DFT results

formula & space group & case & functional & remark & result \\
\hline
ordered MoS$_{1.25}$Se$_{0.75}$ & #156 & -2% (0001) biaxial strain & GFN1-xTB (tight binding) & doubtful: it relaxed to a cell whose proportions differ from the given one's by over 8% & strain energy per atom 8.218 meV atom⁻¹; average in-plane stress (tensile positive) -3.644 GPa \\
MgSn$_{2}$O$_{5}$ & #63 & under uniaxial strain of -1% in the [010] direction & MACE-MPA-0+D3(BJ) (machine-learned potential) & - & strain energy per atom 0.775 meV atom⁻¹; stress along the uniaxial loading direction (positive for tension) -1.886 GPa \\
LiMnF3 & R-3 & -0.5% biaxial strain in the (11-20) plane & PET-OMat-S (machine-learned potential) & - & strain energy per atom 0.167 meV atom⁻¹; average in-plane stress (tensile positive) -0.429 GPa \\
SnSi$_{2}$O$_{6}$ & #5 & -1.6% (001) biaxial strain & PBE & - & strain energy per atom 1.731 meV atom⁻¹; average in-plane stress (tensile positive) -1.004 GPa \\
ordered InGa$_{0.5}$Al$_{0.5}$O$_{3}$ & #187 & -3% (0001) biaxial strain & PBE & - & strain energy per atom 21.98 meV atom⁻¹; average in-plane stress (tensile positive) -10.49 GPa \\
ordered Ba$_{0.5}$Ca$_{0.5}$TiO$_{3}$ & #123 & +1.6% axial strain along [110] at fixed cross-section & CHGNet 0.3.0 (machine-learned potential) & - & strain energy per atom 2.750 meV atom⁻¹; stress along the uniaxial loading direction (positive for tension) 4.293 GPa \\
ordered In$_{0.5}$Ga$_{0.5}$P & #156 & under uniaxial strain of +1.6% in the [0001] direction & GFN1-xTB (tight binding) & - & strain energy per atom 2.428 meV atom⁻¹; stress along the uniaxial loading direction (positive for tension) 2.007 GPa \\
ordered WS$_{0.5}$Se$_{0.5}$Te & #156 & -1.5% (0001) biaxial strain & SevenNet-0+D3(BJ) (machine-learned potential) & - & strain energy per atom 4.655 meV atom⁻¹; average in-plane stress (tensile positive) -2.323 GPa \\
trigonal Te & P3121 & +2.25% uniaxial strain along [1-100] & PBE+D3 & - & strain energy per atom 1.458 meV atom⁻¹; stress along the uniaxial loading direction (positive for tension) 0.602 GPa \\
Li2ScTaS4 & P2/m & -3% uniaxial strain along [010] & PET-MAD-S 1.6 (machine-learned potential) & - & strain energy per atom 6.949 meV atom⁻¹; stress along the uniaxial loading direction (positive for tension) -4.424 GPa \\
Fe3Co & Cmmm & -0.8% uniaxial strain along [100] & MACE-MPA-0 (machine-learned potential) & - & strain energy per atom 0.401 meV atom⁻¹; stress along the uniaxial loading direction (positive for tension) -1.382 GPa \\
ordered Ge$_{1.5}$Si$_{1.5}$N$_{4}$ & #9 & -1% (100) biaxial strain & PET-OMAD-S (machine-learned potential) & - & strain energy per atom 2.712 meV atom⁻¹; average in-plane stress (tensile positive) -3.791 GPa \\
ordered Sn$_{0.25}$Si$_{0.75}$O$_{2}$ & #12 & -3% (010) biaxial strain & r²SCAN & doubtful & strain energy per atom 27.53 meV atom⁻¹ \\
ordered Sn$_{0.375}$Si$_{0.125}$Ge$_{0.5}$ & #215 & +1.6% (001) biaxial strain & GFN1-xTB (tight binding) & - & strain energy per atom 3.352 meV atom⁻¹; average in-plane stress (tensile positive) 1.218 GPa \\
Si3GeN4SeO & P1 & -1.5% biaxial strain in the (100) plane & r²SCAN & - & strain energy per atom 6.759 meV atom⁻¹; average in-plane stress (tensile positive) -5.565 GPa \\
Mn$_{2}$AuAl & #47 & +0.75% (001) biaxial strain & PET-OMat-S (machine-learned potential) & - & strain energy per atom 0.920 meV atom⁻¹; average in-plane stress (tensile positive) 1.299 GPa \\
HfTi$_{2}$Nb$_{3}$N$_{6}$ & #12 & under uniaxial strain of -2% in the [001] direction & SevenNet-0 (machine-learned potential) & - & strain energy per atom 2.505 meV atom⁻¹; stress along the uniaxial loading direction (positive for tension) -3.500 GPa \\
InPO$_{4}$ & #152 & shear strain of +4.5% between the [1$\bar{1}$00] and [11$\bar{2}$0] directions & r²SCAN & - & strain energy per atom 0.670 meV atom⁻¹; shear stress σ$_{s}$ 0.324 GPa \\
Bi$_{3}$SbTe$_{6}$ & - & isolated sheet, biaxial in-plane strain ε = +1% & PET-OMat-S (machine-learned potential) & - & strain energy per atom 1.277 meV atom⁻¹; avg. in-plane σ$_{2D}$ (tension > 0) 0.595 N/m \\
W$_{2}$MoN$_{3}$ & #38 & +1% (001) biaxial strain & MACE-MPA-0 (machine-learned potential) & - & strain energy per atom 5.228 meV atom⁻¹; average in-plane stress (tensile positive) 8.326 GPa \\
FePt$_{2}$Cu & #47 & under uniaxial strain of +2% in the [010] direction & EAM (force field) & - & strain energy per atom 1.613 meV atom⁻¹; stress along the uniaxial loading direction (positive for tension) 2.099 GPa \\
Fe2Co3Ni3 & Pmc21 & +3.6% shear strain between [001] and [010] & MACE-MPA-0 (machine-learned potential) & - & strain energy per atom 2.267 meV atom⁻¹; shear stress σ$_{s}$ 1.824 GPa \\
Ga3Al2Sb3Bi2 & R3m & +2% biaxial strain in the (0001) plane & PET-OMat-S (machine-learned potential) & - & strain energy per atom 7.073 meV atom⁻¹; average in-plane stress (tensile positive) 1.732 GPa \\
ordered Mg$_{0.5}$Zn$_{0.5}$O & #156 & under uniaxial strain of -1% in the [1$\bar{1}$00] direction & PET-OMAD-S (machine-learned potential) & - & strain energy per atom 0.424 meV atom⁻¹; stress along the uniaxial loading direction (positive for tension) -1.129 GPa \\
M'-YTaO$_{4}$ & #13 & -0.5% (100) biaxial strain & AM05 & - & strain energy per atom 0.519 meV atom⁻¹; average in-plane stress (tensile positive) -1.379 GPa \\
CaCu5-type SrCu5 & P6/mmm & -2% biaxial strain in the (0001) plane & PET-OMAD-S (machine-learned potential) & - & strain energy per atom 5.597 meV atom⁻¹; average in-plane stress (tensile positive) -2.982 GPa \\
ordered Mg$_{0.25}$Zn$_{0.75}$O & #8 & (001) biaxial strain, ε$_{∥}$ = +4.5%, ε$_{⊥}$ = 0 & rigid-ion Morse (force field) & - & strain energy per atom 40.54 meV atom⁻¹; average in-plane stress (tensile positive) 11.07 GPa \\
α-Si$_{3}$N$_{4}$ & - & (0001) biaxial strain, ε$_{∥}$ = +2.4%, ε$_{⊥}$ = 0 & PET-MAD-S 1.6+D3(BJ) (machine-learned potential) & - & strain energy per atom 19.61 meV atom⁻¹; average in-plane stress (tensile positive) 12.08 GPa \\
MnFePtNi & Pmmm & +1.6% uniaxial strain along [100] & SevenNet-l3i5 (machine-learned potential) & - & strain energy per atom 1.641 meV atom⁻¹; stress along the uniaxial loading direction (positive for tension) 2.682 GPa \\
cubic SrTiO3 & Pm-3m & +0.8% uniaxial strain along [110] & PBE & - & strain energy per atom 0.637 meV atom⁻¹; stress along the uniaxial loading direction (positive for tension) 2.124 GPa \\
Rb2Mg2SbBi & P4mm & +2% uniaxial strain along [001] & PBE & - & strain energy per atom 0.826 meV atom⁻¹; stress along the uniaxial loading direction (positive for tension) 0.370 GPa \\
Hf$_{2}$ZrNb$_{2}$N$_{5}$ & #107 & +0.8% (100) biaxial strain & PBE & doubtful & strain energy per atom 2.335 meV atom⁻¹ \\